Computed values

At the HSEsol level, Pt10PbGeP2 [I4/mmm] (remark: doubtful: the cell and its end members may not have kept one structure) shows a ΔH$_{mix}$ relative to Pt$_{5}$PbP (P4/mmm) and Pt$_{5}$GeP (P4/mmm) of 12.10 meV/atom.